Relaxed structures from a DFT study of Mn substituting for Si at the coincidence interface of C54 TiSi2(001) with Ta-terminated WC-type TaN(0001)

They can include metastable forms and reference structures, such as a clean host or a free molecule. Learned potentials proposed many of the starting structures, and made any amorphous part.

A periodic cell (MnN57Si83Ta76Ti42, net moment 2.7 μB), relaxed in r2SCAN with the first 59 atoms held:
259
Lattice="11.873 4.1324 0 2.3153 12.3972 0 0.4343 0.3208 24.1686" pbc="T T T"
Si 9.677 5.184 0.043
Si 1.862 6.778 0.019
Si 11.534 9.243 0.044
Si 6.886 9.517 0.03
Si 9.254 13.651 0
Si 4.654 2.365 0.056
Si 4.646 5.151 0.074
Si 6.914 6.719 0.055
Si 11.966 6.687 0.053
Ti 7.105 4.066 0.214
Ti 4.449 7.797 0.209
Si 2.211 9.549 0.192
Ti 6.93 12.13 0.25
Si 11.642 14.684 0.176
Ti 2.358 3.856 0.275
Ti 9.185 8.05 0.252
Ti 11.47 12.011 0.262
Ti 2.332 12.211 0.251
Si 2.337 1.17 0.476
Si 9.191 10.695 0.472
N 4.454 2.196 20.539
N 1.575 2.393 20.547
N 8.96 4.377 20.502
N 6.085 4.59 20.497
N 3.201 4.788 20.518
N 10.556 6.762 20.51
N 7.686 6.989 20.485
N 4.837 7.207 20.481
N 1.982 7.398 20.511
N 12.201 9.172 20.499
N 9.325 9.377 20.541
N 6.466 9.595 20.469
N 3.54 9.807 20.475
N 8.063 11.978 20.526
N 5.159 12.203 20.525
N 12.563 14.166 20.527
N 9.671 14.342 20.477
N 14.159 16.542 20.509
N 10.945 11.767 20.552
Ta 7.452 3.585 21.884
Ta 4.952 8.907 21.865
Ta 6.556 11.261 21.943
Ta 8.157 13.649 21.947
Ta 4.6 3.892 22.011
Ta 1.677 4.059 21.974
Ta 11.893 5.793 21.985
Ta 8.993 6.063 21.969
Ta 6.201 6.26 21.992
Ta 3.402 6.442 21.974
Ta 10.73 8.451 21.969
Ta 7.803 8.623 21.984
Ta 2.095 9.028 22.011
Ta 12.369 10.837 21.98
Ta 3.634 11.432 21.972
Ta 11.091 13.462 21.982
Ta 12.641 15.888 22.016
Ta 2.965 1.464 22.104
Ta 9.436 11.041 22.095
Si 5.025 10.939 24.163
Ti 3.346 5.923 2.222
Ti 8.171 5.93 2.202
Si 8.239 3.185 2.294
Si 0.961 4.546 2.295
Si 5.739 4.528 2.279
Si 10.528 4.503 2.311
Si 5.781 7.335 2.29
Si 10.555 7.298 2.269
Si 3.278 8.662 2.303
Ti 5.708 10.055 2.286
Si 12.848 11.473 2.323
Ti 8.115 14.2 2.304
Ti 1.015 1.814 2.402
Si 3.468 3.153 2.387
Si 8.038 8.702 2.352
Ti 10.502 10.023 2.387
Si 3.406 11.45 2.395
Si 8.085 11.468 2.419
Si 5.746 12.783 2.429
Si 10.413 12.793 2.382
Ti 12.851 14.188 2.372
Si 8.091 4.55 4.407
Ti 5.729 5.929 4.431
Ti 10.517 5.918 4.439
Si 3.378 7.301 4.445
Si 8.159 7.298 4.406
Si 5.645 8.65 4.431
Si 0.983 0.388 4.503
Ti 3.389 1.8 4.523
Si 1.035 3.218 4.502
Si 5.791 3.213 4.453
Si 3.33 4.55 4.454
Si 10.449 8.626 4.485
Ti 3.324 10.032 4.484
Ti 8.081 10.044 4.488
Ti 12.844 10.052 4.467
Si 5.721 11.422 4.492
Si 10.494 11.441 4.475
Si 8.043 12.835 4.49
Si 12.806 12.784 4.481
Ti 10.46 14.217 4.452
Si 12.864 15.582 4.488
Si 9.248 6.561 6.546
Ti 6.901 7.984 6.524
Si 2.135 2.471 6.636
Si 6.91 2.497 6.562
Ti 4.554 3.846 6.628
Ti 9.292 3.86 6.593
Si 2.2 5.214 6.599
Si 6.956 5.253 6.559
Si 11.717 5.259 6.613
Si 4.483 6.588 6.599
Ti 2.145 7.972 6.63
Ti 11.656 7.973 6.641
Si 4.539 9.367 6.619
Si 9.31 9.373 6.583
Si 2.113 10.726 6.625
Si 11.615 10.727 6.604
Si 6.871 10.751 6.581
Ti 4.514 12.116 6.631
Ti 9.266 12.122 6.566
Si 6.932 13.499 6.645
Si 11.652 13.514 6.567
Si 6.79 6.634 8.631
Si 6.852 9.385 8.609
Si 9.251 13.51 8.591
Si 2.278 1.122 8.734
Ti 6.957 3.92 8.727
Si 2.099 6.542 8.728
Ti 9.3 7.931 8.657
Si 4.489 10.708 8.738
Si 9.201 10.741 8.679
Ti 11.598 12.139 8.717
Si 11.588 14.88 8.704
Ti 14.036 16.251 8.733
Si 4.673 2.418 8.819
Ti 2.193 3.828 8.797
Si 4.588 5.275 8.767
Si 9.354 5.252 8.762
Si 11.619 6.556 8.807
Ti 4.474 8.001 8.799
Si 2.139 9.414 8.763
Si 11.621 9.39 8.76
Ti 6.857 12.087 8.788
Si 7.996 8.637 10.558
Si 12.787 11.333 10.742
Ti 1.239 2.077 10.843
Ti 7.897 6.075 10.771
Ti 10.196 9.88 10.81
Ti 5.857 10.065 10.829
Mn 3.265 10.266 10.754
Ti 12.584 14.056 10.839
Ti 8.897 14.57 10.799
Ti 3.103 5.423 10.86
Si 3.774 2.773 11.049
Si 9.01 3.86 11.004
Si 5.694 4.643 11.008
Si 10.311 7.127 11.036
Si 4.991 12.361 10.984
Si 5.846 7.539 11.068
Si 12.436 8.793 11.099
Si 8.034 11.863 11.127
Si 10.51 12.364 11.107
Si 3.41 8.007 11.185
Si 13.965 16.489 11.232
Ta 7.83 8.644 13.13
Ta 7.459 3.672 13.236
Ta 9.127 6.019 13.23
Ta 2.063 9.073 13.248
Ta 12.329 10.794 13.21
Ta 3.692 11.473 13.224
Ta 2.964 1.485 13.256
Ta 4.59 3.855 13.268
Ta 1.764 4.063 13.309
Ta 11.957 5.793 13.29
Ta 6.209 6.219 13.261
Ta 3.339 6.482 13.345
Ta 10.75 8.434 13.271
Ta 4.943 8.871 13.262
Ta 9.459 11.057 13.282
Ta 6.56 11.284 13.28
Ta 11.047 13.479 13.312
Ta 8.17 13.638 13.281
Ta 12.653 15.783 13.32
N 4.472 2.195 14.741
N 1.597 2.398 14.743
N 8.966 4.361 14.738
N 6.096 4.582 14.735
N 10.591 6.774 14.741
N 7.722 6.976 14.677
N 4.85 7.203 14.742
N 1.942 7.413 14.741
N 12.235 9.146 14.736
N 9.333 9.371 14.694
N 6.458 9.589 14.691
N 3.558 9.82 14.72
N 10.951 11.764 14.73
N 8.065 11.979 14.742
N 5.171 12.203 14.731
N 9.655 14.383 14.739
N 14.171 16.536 14.745
N 3.228 4.804 14.768
N 12.563 14.141 14.759
Ta 7.832 8.646 16.133
Ta 2.977 1.465 16.181
Ta 7.474 3.64 16.165
Ta 4.594 3.857 16.183
Ta 1.717 4.073 16.187
Ta 11.969 5.817 16.179
Ta 9.091 6.039 16.156
Ta 6.218 6.257 16.16
Ta 3.335 6.471 16.187
Ta 10.708 8.429 16.169
Ta 4.952 8.867 16.154
Ta 2.065 9.079 16.172
Ta 12.325 10.82 16.171
Ta 9.444 11.034 16.175
Ta 6.563 11.255 16.164
Ta 3.678 11.474 16.166
Ta 11.055 13.426 16.183
Ta 8.171 13.646 16.177
Ta 12.669 15.822 16.185
N 4.47 2.189 17.634
N 1.594 2.405 17.638
N 8.97 4.37 17.617
N 6.092 4.585 17.617
N 3.212 4.799 17.633
N 10.584 6.763 17.62
N 7.711 6.984 17.605
N 4.834 7.197 17.611
N 1.947 7.413 17.625
N 12.205 9.155 17.626
N 9.324 9.373 17.616
N 6.451 9.59 17.601
N 3.562 9.808 17.611
N 10.941 11.758 17.629
N 8.061 11.977 17.624
N 5.175 12.202 17.626
N 12.556 14.152 17.629
N 9.671 14.368 17.622
N 14.167 16.548 17.628
Ta 4.946 8.867 19.043
Ta 2.968 1.466 19.101
Ta 7.469 3.639 19.057
Ta 4.587 3.855 19.082
Ta 1.706 4.074 19.085
Ta 11.958 5.819 19.082
Ta 9.083 6.038 19.064
Ta 6.205 6.253 19.057
Ta 3.331 6.465 19.073
Ta 10.7 8.433 19.075
Ta 7.828 8.653 19.056
Ta 2.062 9.081 19.074
Ta 12.323 10.82 19.079
Ta 9.444 11.037 19.095
Ta 6.56 11.259 19.065
Ta 3.673 11.476 19.069
Ta 11.056 13.423 19.079
Ta 8.17 13.642 19.074
Ta 12.664 15.821 19.079

A periodic cell (MnN57Si83Ta76Ti42, net moment 3.7 μB), relaxed in r2SCAN with the first 59 atoms held:
259
Lattice="11.873 4.1324 0 2.3153 12.3972 0 0.4343 0.3208 24.1686" pbc="T T T"
Si 9.677 5.184 0.043
Si 1.862 6.778 0.019
Si 11.534 9.243 0.044
Si 6.886 9.517 0.03
Si 9.254 13.651 0
Si 4.654 2.365 0.056
Si 4.646 5.151 0.074
Si 6.914 6.719 0.055
Si 11.966 6.687 0.053
Ti 7.105 4.066 0.214
Ti 4.449 7.797 0.209
Si 2.211 9.549 0.192
Ti 6.93 12.13 0.25
Si 11.642 14.684 0.176
Ti 2.358 3.856 0.275
Ti 9.185 8.05 0.252
Ti 11.47 12.011 0.262
Ti 2.332 12.211 0.251
Si 2.337 1.17 0.476
Si 9.191 10.695 0.472
N 4.454 2.196 20.539
N 1.575 2.393 20.547
N 8.96 4.377 20.502
N 6.085 4.59 20.497
N 3.201 4.788 20.518
N 10.556 6.762 20.51
N 7.686 6.989 20.485
N 4.837 7.207 20.481
N 1.982 7.398 20.511
N 12.201 9.172 20.499
N 9.325 9.377 20.541
N 6.466 9.595 20.469
N 3.54 9.807 20.475
N 8.063 11.978 20.526
N 5.159 12.203 20.525
N 12.563 14.166 20.527
N 9.671 14.342 20.477
N 14.159 16.542 20.509
N 10.945 11.767 20.552
Ta 7.452 3.585 21.884
Ta 4.952 8.907 21.865
Ta 6.556 11.261 21.943
Ta 8.157 13.649 21.947
Ta 4.6 3.892 22.011
Ta 1.677 4.059 21.974
Ta 11.893 5.793 21.985
Ta 8.993 6.063 21.969
Ta 6.201 6.26 21.992
Ta 3.402 6.442 21.974
Ta 10.73 8.451 21.969
Ta 7.803 8.623 21.984
Ta 2.095 9.028 22.011
Ta 12.369 10.837 21.98
Ta 3.634 11.432 21.972
Ta 11.091 13.462 21.982
Ta 12.641 15.888 22.016
Ta 2.965 1.464 22.104
Ta 9.436 11.041 22.095
Si 5.025 10.939 24.163
Ti 3.356 5.923 2.217
Ti 8.182 5.932 2.21
Si 8.25 3.19 2.304
Si 5.75 4.528 2.29
Si 10.539 4.513 2.31
Si 0.973 4.554 2.294
Si 5.792 7.328 2.287
Si 10.566 7.306 2.266
Si 3.29 8.661 2.297
Ti 5.721 10.056 2.281
Si 12.856 11.481 2.321
Ti 8.13 14.206 2.307
Ti 1.026 1.828 2.395
Si 3.486 3.162 2.384
Si 8.052 8.702 2.354
Ti 10.511 10.035 2.39
Si 3.421 11.46 2.378
Si 8.096 11.481 2.417
Si 5.763 12.795 2.425
Si 10.433 12.805 2.4
Ti 12.866 14.197 2.37
Si 8.121 4.554 4.436
Ti 5.769 5.926 4.445
Ti 10.541 5.93 4.439
Si 3.42 7.297 4.428
Si 8.19 7.301 4.421
Si 5.697 8.648 4.422
Si 1.009 0.402 4.48
Ti 3.416 1.812 4.52
Si 1.072 3.223 4.507
Si 5.833 3.213 4.474
Si 3.357 4.556 4.459
Si 10.48 8.632 4.481
Ti 3.362 10.038 4.453
Ti 8.115 10.05 4.479
Ti 12.878 10.061 4.46
Si 5.759 11.419 4.471
Si 10.514 11.451 4.488
Si 8.078 12.839 4.496
Si 12.835 12.806 4.479
Ti 10.482 14.227 4.482
Si 12.881 15.591 4.479
Ti 6.931 7.979 6.544
Si 6.938 2.503 6.636
Ti 4.58 3.861 6.626
Ti 9.358 3.868 6.619
Si 2.232 5.24 6.625
Si 7 5.24 6.608
Si 11.763 5.292 6.593
Si 4.516 6.581 6.596
Si 9.284 6.561 6.568
Ti 2.185 7.962 6.585
Ti 11.693 7.998 6.632
Si 4.579 9.346 6.559
Si 9.342 9.371 6.573
Si 2.165 10.747 6.57
Si 11.662 10.734 6.589
Si 6.911 10.752 6.558
Ti 4.562 12.138 6.577
Ti 9.307 12.154 6.594
Si 6.964 13.539 6.623
Si 11.704 13.521 6.585
Si 2.165 2.48 6.652
Si 2.238 9.388 8.641
Si 6.92 9.405 8.637
Si 4.575 10.714 8.648
Si 9.262 10.725 8.648
Si 6.85 6.629 8.678
Ti 9.318 7.958 8.673
Ti 6.985 12.101 8.707
Ti 11.696 12.132 8.694
Si 9.422 13.528 8.739
Ti 14.043 16.288 8.686
Si 2.358 1.045 8.765
Si 4.64 2.438 8.797
Ti 2.198 3.868 8.827
Ti 7.023 3.878 8.85
Si 9.4 5.236 8.799
Si 4.612 5.277 8.773
Si 2.093 6.595 8.771
Si 11.659 6.626 8.791
Ti 4.534 7.989 8.765
Si 11.655 9.43 8.767
Si 11.705 14.838 8.768
Si 7.99 8.612 10.589
Si 3.713 11.753 10.596
Ti 1.205 1.981 10.825
Ti 7.974 5.987 10.803
Ti 10.213 9.95 10.818
Ti 5.753 10.082 10.829
Ti 13.17 14.348 10.798
Ti 3.171 5.569 10.857
Si 12.884 11.672 10.914
Si 10.428 12.609 10.883
Ti 8.411 14.469 10.858
Si 3.584 2.921 11.036
Si 8.614 3.187 11.038
Si 5.695 4.675 11.02
Si 10.313 7.185 11.029
Mn 5.905 12.824 10.993
Si 10.947 4.617 11.063
Si 5.751 7.485 11.056
Si 3.426 8.391 11.105
Si 12.476 8.891 11.089
Si 8.044 11.712 11.13
Ta 7.819 8.647 13.144
Ta 3.665 11.484 13.141
Ta 12.344 10.764 13.236
Ta 11.027 13.494 13.205
Ta 2.962 1.495 13.291
Ta 7.385 3.663 13.259
Ta 4.581 3.872 13.27
Ta 1.767 4.059 13.289
Ta 11.94 5.815 13.287
Ta 9.12 6.052 13.26
Ta 6.2 6.226 13.26
Ta 3.344 6.502 13.345
Ta 10.741 8.449 13.27
Ta 4.946 8.866 13.298
Ta 2.033 9.039 13.26
Ta 9.468 11.073 13.278
Ta 6.546 11.258 13.315
Ta 8.128 13.59 13.335
Ta 12.611 15.793 13.258
N 8.946 4.367 14.722
N 7.712 6.982 14.693
N 12.232 9.135 14.744
N 9.326 9.377 14.697
N 6.449 9.585 14.721
N 3.546 9.811 14.709
N 10.949 11.774 14.717
N 5.156 12.201 14.726
N 12.55 14.146 14.72
N 9.658 14.375 14.726
N 14.15 16.535 14.702
N 4.462 2.195 14.759
N 1.577 2.403 14.753
N 6.075 4.59 14.753
N 3.216 4.813 14.767
N 10.581 6.782 14.751
N 4.845 7.198 14.759
N 1.933 7.407 14.753
N 8.052 11.961 14.77
Ta 7.827 8.648 16.144
Ta 3.664 11.473 16.146
Ta 2.964 1.464 16.188
Ta 7.468 3.641 16.164
Ta 4.584 3.857 16.188
Ta 1.708 4.074 16.188
Ta 11.957 5.816 16.175
Ta 9.082 6.039 16.161
Ta 6.21 6.259 16.169
Ta 3.326 6.471 16.189
Ta 10.702 8.431 16.172
Ta 4.941 8.867 16.165
Ta 2.055 9.082 16.166
Ta 12.317 10.822 16.172
Ta 9.439 11.036 16.175
Ta 6.55 11.253 16.177
Ta 11.049 13.427 16.16
Ta 8.166 13.645 16.186
Ta 12.657 15.822 16.16
N 4.464 2.189 17.639
N 1.585 2.405 17.639
N 8.967 4.368 17.612
N 6.086 4.585 17.621
N 3.205 4.799 17.636
N 10.58 6.763 17.623
N 7.706 6.984 17.611
N 4.827 7.197 17.617
N 1.942 7.415 17.626
N 12.2 9.155 17.628
N 9.321 9.375 17.62
N 6.445 9.59 17.61
N 3.552 9.812 17.608
N 10.937 11.762 17.625
N 8.057 11.977 17.63
N 5.163 12.2 17.626
N 12.548 14.155 17.617
N 9.67 14.367 17.62
N 14.158 16.545 17.616
Ta 4.942 8.868 19.045
Ta 2.963 1.466 19.102
Ta 7.467 3.639 19.056
Ta 4.584 3.855 19.084
Ta 1.703 4.074 19.086
Ta 11.955 5.818 19.08
Ta 9.081 6.037 19.065
Ta 6.202 6.253 19.061
Ta 3.327 6.466 19.075
Ta 10.698 8.433 19.076
Ta 7.826 8.654 19.059
Ta 2.058 9.082 19.071
Ta 12.32 10.821 19.079
Ta 9.443 11.039 19.095
Ta 6.556 11.26 19.069
Ta 3.667 11.477 19.064
Ta 11.054 13.424 19.073
Ta 8.168 13.642 19.076
Ta 12.661 15.82 19.072

A periodic cell (MnN57Si83Ta76Ti42, net moment 1.2 μB), relaxed in r2SCAN with the first 59 atoms held:
259
Lattice="11.873 4.1324 0 2.3153 12.3972 0 0.4343 0.3208 24.1686" pbc="T T T"
Si 9.677 5.184 0.043
Si 1.862 6.778 0.019
Si 11.534 9.243 0.044
Si 6.886 9.517 0.03
Si 9.254 13.651 0
Si 4.654 2.365 0.056
Si 4.646 5.151 0.074
Si 6.914 6.719 0.055
Si 11.966 6.687 0.053
Ti 7.105 4.066 0.214
Ti 4.449 7.797 0.209
Si 2.211 9.549 0.192
Ti 6.93 12.13 0.25
Si 11.642 14.684 0.176
Ti 2.358 3.856 0.275
Ti 9.185 8.05 0.252
Ti 11.47 12.011 0.262
Ti 2.332 12.211 0.251
Si 2.337 1.17 0.476
Si 9.191 10.695 0.472
N 4.454 2.196 20.539
N 1.575 2.393 20.547
N 8.96 4.377 20.502
N 6.085 4.59 20.497
N 3.201 4.788 20.518
N 10.556 6.762 20.51
N 7.686 6.989 20.485
N 4.837 7.207 20.481
N 1.982 7.398 20.511
N 12.201 9.172 20.499
N 9.325 9.377 20.541
N 6.466 9.595 20.469
N 3.54 9.807 20.475
N 8.063 11.978 20.526
N 5.159 12.203 20.525
N 12.563 14.166 20.527
N 9.671 14.342 20.477
N 14.159 16.542 20.509
N 10.945 11.767 20.552
Ta 7.452 3.585 21.884
Ta 4.952 8.907 21.865
Ta 6.556 11.261 21.943
Ta 8.157 13.649 21.947
Ta 4.6 3.892 22.011
Ta 1.677 4.059 21.974
Ta 11.893 5.793 21.985
Ta 8.993 6.063 21.969
Ta 6.201 6.26 21.992
Ta 3.402 6.442 21.974
Ta 10.73 8.451 21.969
Ta 7.803 8.623 21.984
Ta 2.095 9.028 22.011
Ta 12.369 10.837 21.98
Ta 3.634 11.432 21.972
Ta 11.091 13.462 21.982
Ta 12.641 15.888 22.016
Ta 2.965 1.464 22.104
Ta 9.436 11.041 22.095
Si 5.025 10.939 24.163
Ti 3.355 5.918 2.216
Ti 8.179 5.93 2.209
Si 8.245 3.188 2.307
Si 5.746 4.521 2.29
Si 10.537 4.512 2.31
Si 0.969 4.552 2.292
Si 5.79 7.324 2.287
Si 10.564 7.303 2.267
Si 3.29 8.657 2.295
Ti 5.72 10.054 2.281
Si 12.854 11.475 2.32
Ti 8.129 14.201 2.311
Ti 1.024 1.825 2.397
Si 3.484 3.156 2.387
Si 8.05 8.7 2.357
Ti 10.508 10.031 2.39
Si 3.42 11.458 2.375
Si 8.096 11.477 2.419
Si 5.76 12.791 2.427
Si 10.43 12.8 2.403
Ti 12.863 14.193 2.369
Si 8.111 4.553 4.438
Ti 5.765 5.916 4.444
Ti 10.531 5.926 4.44
Si 3.415 7.291 4.421
Si 8.183 7.298 4.422
Si 5.698 8.644 4.42
Ti 3.355 10.037 4.447
Si 1.004 0.399 4.481
Ti 3.411 1.802 4.526
Si 1.061 3.221 4.506
Si 5.829 3.206 4.483
Si 3.355 4.549 4.457
Si 10.472 8.628 4.483
Ti 8.107 10.049 4.485
Ti 12.876 10.054 4.46
Si 5.759 11.416 4.476
Si 10.509 11.444 4.491
Si 8.072 12.833 4.504
Si 12.831 12.8 4.476
Ti 10.478 14.22 4.483
Si 12.874 15.588 4.475
Ti 6.93 7.972 6.549
Si 4.583 9.359 6.532
Si 2.16 2.49 6.648
Si 6.928 2.483 6.644
Ti 4.578 3.86 6.633
Ti 9.345 3.857 6.607
Si 2.228 5.223 6.625
Si 6.996 5.242 6.618
Si 11.755 5.287 6.583
Si 4.52 6.574 6.578
Si 9.272 6.556 6.579
Ti 2.184 7.956 6.574
Ti 11.677 7.99 6.643
Si 9.332 9.361 6.576
Si 2.155 10.74 6.561
Si 11.657 10.724 6.59
Si 6.913 10.763 6.585
Ti 4.561 12.133 6.579
Ti 9.306 12.149 6.604
Si 6.972 13.529 6.643
Si 11.7 13.509 6.585
Si 2.225 9.384 8.641
Si 6.922 9.38 8.642
Si 4.574 10.693 8.644
Si 9.252 10.72 8.634
Si 2.317 1.089 8.713
Si 2.068 6.582 8.726
Si 6.828 6.667 8.739
Ti 9.322 7.946 8.687
Ti 4.507 8.009 8.688
Ti 11.679 12.12 8.694
Ti 14.046 16.276 8.673
Si 4.58 2.444 8.794
Ti 6.992 3.856 8.842
Si 9.398 5.209 8.78
Si 4.563 5.299 8.794
Si 11.653 6.603 8.8
Si 11.638 9.421 8.785
Ti 6.953 12.116 8.786
Si 9.403 13.509 8.789
Si 11.694 14.827 8.752
Ti 2.16 3.855 8.854
Si 7.767 8.333 10.605
Si 3.493 11.503 10.593
Ti 1.188 1.794 10.812
Ti 8.002 5.775 10.813
Ti 10.081 9.838 10.808
Ti 5.782 10.041 10.826
Ti 13.09 14.267 10.805
Ti 3.09 5.623 10.859
Si 12.995 11.633 10.879
Si 10.501 12.517 10.929
Ti 8.323 14.498 10.86
Si 3.508 3.028 11.015
Si 10.813 4.599 11.021
Si 5.631 4.758 11.049
Si 10.274 7.139 11.043
Mn 5.547 7.248 10.985
Si 10.863 15.422 11.047
Si 3.458 8.437 11.113
Si 12.425 8.823 11.082
Si 8.056 11.757 11.139
Si 5.717 12.653 11.05
Ta 3.666 11.48 13.138
Ta 7.827 8.658 13.157
Ta 12.34 10.773 13.206
Ta 11.031 13.498 13.224
Ta 2.968 1.504 13.257
Ta 7.38 3.667 13.273
Ta 4.581 3.858 13.276
Ta 1.772 4.06 13.27
Ta 11.932 5.807 13.273
Ta 9.116 6.056 13.277
Ta 6.226 6.226 13.292
Ta 3.375 6.519 13.333
Ta 10.733 8.447 13.267
Ta 4.953 8.876 13.299
Ta 2.023 9.042 13.267
Ta 9.464 11.072 13.27
Ta 6.531 11.261 13.308
Ta 8.142 13.595 13.345
Ta 12.599 15.796 13.254
N 1.582 2.4 14.736
N 8.946 4.367 14.729
N 10.585 6.784 14.748
N 7.719 6.989 14.715
N 1.936 7.406 14.739
N 12.239 9.141 14.726
N 9.334 9.384 14.705
N 6.453 9.587 14.726
N 3.548 9.814 14.709
N 10.949 11.772 14.713
N 5.153 12.206 14.714
N 12.547 14.15 14.728
N 9.656 14.376 14.735
N 14.148 16.535 14.695
N 4.465 2.194 14.757
N 6.072 4.588 14.765
N 3.218 4.816 14.757
N 4.853 7.204 14.764
N 8.056 11.96 14.769
Ta 7.831 8.651 16.149
Ta 3.664 11.475 16.145
Ta 2.965 1.466 16.18
Ta 7.467 3.641 16.172
Ta 4.584 3.858 16.19
Ta 1.71 4.074 16.177
Ta 11.961 5.818 16.169
Ta 9.085 6.042 16.167
Ta 6.21 6.26 16.178
Ta 3.327 6.473 16.184
Ta 10.707 8.433 16.169
Ta 4.942 8.87 16.165
Ta 2.056 9.083 16.165
Ta 12.32 10.823 16.163
Ta 9.442 11.036 16.176
Ta 6.553 11.255 16.175
Ta 11.05 13.427 16.165
Ta 8.166 13.644 16.19
Ta 12.658 15.823 16.162
N 4.462 2.189 17.638
N 1.587 2.407 17.633
N 8.968 4.369 17.615
N 6.085 4.585 17.624
N 3.205 4.8 17.632
N 10.584 6.764 17.621
N 7.708 6.986 17.616
N 4.827 7.199 17.618
N 1.942 7.415 17.623
N 12.203 9.156 17.623
N 9.324 9.376 17.621
N 6.447 9.592 17.61
N 3.553 9.814 17.607
N 10.939 11.762 17.624
N 8.058 11.976 17.63
N 5.164 12.202 17.621
N 12.549 14.156 17.619
N 9.67 14.367 17.623
N 14.16 16.547 17.614
Ta 4.942 8.869 19.045
Ta 2.963 1.466 19.1
Ta 7.468 3.639 19.058
Ta 4.583 3.855 19.084
Ta 1.703 4.075 19.083
Ta 11.956 5.818 19.078
Ta 9.083 6.038 19.067
Ta 6.202 6.254 19.063
Ta 3.327 6.466 19.073
Ta 10.7 8.434 19.075
Ta 7.827 8.655 19.061
Ta 2.059 9.082 19.07
Ta 12.322 10.821 19.076
Ta 9.444 11.039 19.096
Ta 6.556 11.261 19.068
Ta 3.668 11.477 19.063
Ta 11.055 13.424 19.074
Ta 8.168 13.642 19.077
Ta 12.662 15.821 19.072
